First-principles data

Calculations on the (100) surface of YPd2Sn2 [P4/nmm] (8.8 Å film) with PBEsol yield a D(E) averaged from about 0.2 eV below to about 0.2 eV above E$_{F}$ of 0.569 states/eV per atom.
With rev-vdW-DF2, we obtain for a (100) slab of Pd$_{4}$Au$_{4}$Ag [I4/mmm, #139] (slab thickness = 8.4 Å) a D(E) averaged from about 0.2 eV below to about 0.2 eV above E$_{F}$ of 0.958 states/eV per atom.
With LDA, we obtain for a sheet of InBi2Te4 [R-3m] (2 layers) a D(E) averaged from about 0.2 eV below to about 0.2 eV above E$_{F}$ of 0.468 states/eV per atom.
Calculations on a (001) slab of TiV$_{3}$ [Cmcm, #63] (slab thickness = 6.3 Å) with MVS yield a D(E) averaged from about 0.2 eV below to about 0.2 eV above E$_{F}$ of 1.296 states/eV per atom.
With BEEF-vdW, we obtain for a (101) slab of BaScAs [P4/nmm, #129] (slab thickness = 15.9 Å) a D(E) averaged from about 0.2 eV below to about 0.2 eV above E$_{F}$ of 1.134 states/eV per atom.
Calculations on a (101) slab of Sc$_{4}$Zr$_{5}$ [I4/mmm, #139] (slab thickness = 8.1 Å) with WC yield a D(E) averaged from about 0.2 eV below to about 0.2 eV above E$_{F}$ of 1.421 states/eV per atom.
Calculations on a (100) slab of NiIn$_{3}$ [P4$_{2}$/mnm, #136] (slab thickness = 13.5 Å) with vdW-DF-cx yield a D(E) averaged from about 0.2 eV below to about 0.2 eV above E$_{F}$ of 0.539 states/eV per atom.
With r2SCAN, we obtain for a (001) slab of Ta$_{9}$Nb$_{2}$ [C2/m, #12] (slab thickness = 10.9 Å) a D(E) averaged from about 0.2 eV below to about 0.2 eV above E$_{F}$ of 1.279 states/eV per atom.
Calculations on the (100) surface of SrCaSi4 [I-4m2] (6.5 Å film) with HSE03+SOC yield a D(E) averaged from about 0.2 eV below to about 0.2 eV above E$_{F}$ of 0.372 states/eV per atom.
With PBEsol, we obtain for Ni$_{2}$AuSn [I4/mmm, #139] a D(E) averaged from about 0.2 eV below to about 0.2 eV above E$_{F}$ of 0.566 states/eV per atom, a Voigt–Reuss–Hill shear modulus of 44.12 GPa, a Hill-averaged Young's modulus of 122.0 GPa, a c$_{11}$ of 194.5 GPa, a c$_{12}$ of 164.3 GPa and a c$_{13}$ of 157.3 GPa.
Calculations on the (110) surface of FePdNi4 [C2/m] (12.8 Å film) with OFR2 yield a D(E) averaged from about 0.2 eV below to about 0.2 eV above E$_{F}$ of 1.017 states/eV per atom, a spin polarization near E$_{F}$ of -67.35 % and a max. atomic spin moment m$_{s}$ of 3.005 μB.
With HSE06, we obtain for Hf$_{2}$NbAl [Cmcm, #63] a D(E) averaged from about 0.2 eV below to about 0.2 eV above E$_{F}$ of 0.576 states/eV per atom.